Simulation summary

When ZrV3C4 [R-3m, No. 166] is calculated with r2SCAN+SOC, the density of states within about 0.4 eV of the Fermi level is 0.465 states/eV per atom.

When Co3NiAl4 [P4/mmm, No. 123] is calculated with PBEsol+U, the density of states within about 0.4 eV of the Fermi level is 0.362 states/eV per atom, the spin polarisation near the Fermi level is -1.15 % and the largest spin moment on one atom is 0.995 μB.

When FeB-type YCu [Pnma] is calculated with HSE06 hybrid DFT, the density of states within about 0.4 eV of the Fermi level is 0.567 states/eV per atom.

We ran vdW-DF3-opt2 on Pd substituting for Sn in delta-AuSn [P63/mmc] (6.25% Pd) and found that its density of states within about 0.4 eV of the Fermi level is 0.376 states/eV per atom.

We ran r2SCAN meta-GGA on Pd3Ni3GeSi5 [P4mm, No. 99] and found that its density of states within about 0.4 eV of the Fermi level is 0.288 states/eV per atom.

We ran HSE12s on BaFeP [P4/nmm] and found that its density of states within about 0.4 eV of the Fermi level is 0.598 states/eV per atom.

When Zr2Al [Cmcm, No. 63] is calculated with AM05, the density of states within about 0.4 eV of the Fermi level is 0.964 states/eV per atom.

When Au at the Ir position (4-fold site) in La3Ir4P4 [Immm, No. 71] (1 out of 12) is calculated with DFT (PBEsol), the density of states within about 0.4 eV of the Fermi level is 0.447 states/eV per atom.

We ran r2SCAN meta-GGA on W at the Nb position in HfNbMn2 [P4/mmm, No. 123] (1 out of 8) and found that its density of states within about 0.4 eV of the Fermi level is 0.669 states/eV per atom, its spin polarisation near the Fermi level is -44.89 %, its net spin moment of the cell is 3.569 μB and its largest spin moment on one atom is 0.511 μB.

When a neutral Hf vacancy (site 1 of 3) in Hf3S4Te2 [P3m1, No. 156] (calculated in a cell of 36 atoms) is calculated with rev-vdW-DF2 (remark: doubtful: the cell, or its vacuum, may be too small for this result), the density of states within about 0.4 eV of the Fermi level is 0.203 states/eV per atom.

We ran DFT (PBEsol) on B at the Al position in NiAs-type aluminium phosphide (1 out of 18) and found that its density of states within about 0.4 eV of the Fermi level is 0.202 states/eV per atom.

When W at the Ta position (next to 8 Ta) in Ta8Pt [Fmmm, No. 69] (1 out of 32) is calculated with HSE06 hybrid DFT, the density of states within about 0.4 eV of the Fermi level is 0.663 states/eV per atom.

When a neutral Se antisite on the Te site (4-fold site) in BaTeSe [Imm2, No. 44] (calculated in a cell of 36 atoms) is calculated with DFT (PBEsol) (remark: doubtful: it relaxed to a cell whose proportions differ from the given one's by over 8%), the density of states within about 0.4 eV of the Fermi level is 0.166 states/eV per atom.

When neutral interstitial C in Ca4Au5Si3 [Cm, No. 8] (calculated in a cell of 36 atoms) is calculated with r2SCAN meta-GGA, the density of states within about 0.4 eV of the Fermi level is 0.325 states/eV per atom.

We ran HSE06 hybrid DFT on Li substituting for Zn in LaZnSi [P63/mmc] (1 in 12) and found that its density of states within about 0.4 eV of the Fermi level is 0.441 states/eV per atom.

We ran rMS-RPBEl on Ru2NiB2 [P4/mbm, No. 127] and found that its density of states within about 0.4 eV of the Fermi level is 0.633 states/eV per atom.